Q: What does r2SCAN give for V7Ru5Pd4 (P4mm)?
A: The cell volume per atom is 13.9 Å^3/atom.

Task: estimate the r2SCAN+rVV10 result for BaCoGeO (P4/nmm, no. 129).
Answer: cell volume per atom 17.3 Å^3/atom